formula	space group	system	functional	remark	result	observed
L12 FeNi3	Pm-3m, cubic	at 5 GPa	DFT-r2SCAN	-	density of states within about 0.2 eV of the Fermi level 0.589 states/eV per atom; mean Fermi velocity 3.838 10⁵ m/s; spin polarisation near the Fermi level -57.23 %; largest spin moment on one atom 3.142 μB	FeNi3 (Cu3Au type (L1_2), Pm-3m) at ambient pressure: ordered moment 2.97 μB (for Fe, 298 K, neutron diffraction and magnetization)
NbTaW2	P2/m, monoclinic	-2.4% biaxial strain in the (001) plane	revPBE+SOC	-	density of states within about 0.2 eV of the Fermi level 0.646 states/eV per atom; mean Fermi velocity 5.899 10⁵ m/s	-
niobium gallium carbide MAX phase	P63/mmc, hexagonal	-	DFT-PBE	-	density of states within about 0.2 eV of the Fermi level 0.433 states/eV per atom	-
In2La	Imma, orthorhombic	-	DFT-PBE	-	density of states within about 0.2 eV of the Fermi level 0.763 states/eV per atom	-
CoRu	P4/nmm, tetragonal	-	DFT-PBE	-	density of states within about 0.2 eV of the Fermi level 1.322 states/eV per atom; mean Fermi velocity 3.733 10⁵ m/s; spin polarisation near the Fermi level -12.33 %; largest spin moment on one atom 1.299 μB	-
BrHg2P	R3m, rhombohedral	-	optB88-vdW	-	density of states within about 0.2 eV of the Fermi level 0.134 states/eV per atom	-
FeRu	P4/nmm, tetragonal	-	AM05	-	density of states within about 0.2 eV of the Fermi level 1.056 states/eV per atom; spin polarisation near the Fermi level 0.39 %; largest spin moment on one atom 2.276 μB	-
hexagonal close-packed zirconium	-	-	revPBE	-	density of states within about 0.2 eV of the Fermi level 1.017 states/eV per atom; mean Fermi velocity 3.289 10⁵ m/s	-
Pb7Pt2Sn	Cm, monoclinic	-0.5% biaxial strain in the (001) plane	DFT-PBEsol	doubtful: the k-mesh, or the interpolation on it, may be too coarse	density of states within about 0.2 eV of the Fermi level 0.532 states/eV per atom	-
delta-tungsten mononitride	P-6m2, hexagonal	-	AM05	-	density of states within about 0.2 eV of the Fermi level 0.494 states/eV per atom; mean Fermi velocity 7.293 10⁵ m/s	-
Mg2Pt	Fm-3m, cubic	-	DFT-PBEsol	-	density of states within about 0.2 eV of the Fermi level 0.287 states/eV per atom; shear modulus (Hill average) 26.98 GPa; Young's modulus (Hill average) 72.28 GPa; elastic constant C11 118.6 GPa; elastic constant C12 53.23 GPa; elastic constant C44 23.73 GPa	-
LiMn2NiSb2	R3m, rhombohedral	-	DFT-PBEsol	-	density of states within about 0.2 eV of the Fermi level 0.458 states/eV per atom; spin polarisation near the Fermi level -8.91 %; largest spin moment on one atom 3.769 μB	-
AlVTe4	P-6m2	-	vdW-DF-cx	-	density of states within about 0.2 eV of the Fermi level 0.586 states/eV per atom; spin polarisation near the Fermi level -29.99 %; largest spin moment on one atom 0.855 μB	-
CSi3	P3m1	+2.4% biaxial strain in the (0001) plane	DFT-PBEsol	-	density of states within about 0.2 eV of the Fermi level 0.098 states/eV per atom	-
gold(I) bromide (AuBr)	Fm-3m, cubic	-	DFT-PBE	-	density of states within about 0.2 eV of the Fermi level 0.402 states/eV per atom; mean Fermi velocity 4.336 10⁵ m/s	-
hcp Cu	P63/mmc	-	LDA (VWN)	-	density of states within about 0.2 eV of the Fermi level 0.321 states/eV per atom; mean Fermi velocity 10.03 10⁵ m/s	-
Se4Te2Ti3	-	freestanding sheet	DFT (LDA)	-	density of states within about 0.2 eV of the Fermi level 0.394 states/eV per atom	-
corundum-type titanium(III) oxide	R-3c, rhombohedral	+1% biaxial strain in the (10-10) plane	DFT-PBE	doubtful	density of states within about 0.2 eV of the Fermi level 0.448 states/eV per atom	-
CoH6InV2	Amm2, orthorhombic	-	PBEsol+U	-	density of states within about 0.2 eV of the Fermi level 0.446 states/eV per atom	-
Co3GeHf3Si2	P-62m, hexagonal	-	WC	-	density of states within about 0.2 eV of the Fermi level 0.674 states/eV per atom; spin polarisation near the Fermi level 0.71 %; largest spin moment on one atom 0.151 μB	-
Ga2S2Se	P-3m1, trigonal	at 0.5 GPa	rVV10	-	density of states within about 0.2 eV of the Fermi level 0.546 states/eV per atom	-
HfN2Nb	P-6m2, hexagonal	-	SCAN	-	density of states within about 0.2 eV of the Fermi level 0.334 states/eV per atom	-
hcp nickel	P63/mmc, hexagonal	-	DFT-PBE	-	density of states within about 0.2 eV of the Fermi level 1.946 states/eV per atom; spin polarisation near the Fermi level -83.09 %; largest spin moment on one atom 0.690 μB	Ni (fcc, Fm-3m): ordered moment 0.6 μB (for Ni, 0 K, neutron diffraction)
GeSiSn2	Pmm2, orthorhombic	+1% biaxial strain in the (001) plane, other dimensions held	r2SCAN+D3(BJ)	-	density of states within about 0.2 eV of the Fermi level 0.035 states/eV per atom; energy relative to the unstrained cell 2.231 meV/atom; mean in-plane stress, positive in tension 1.289 GPa	-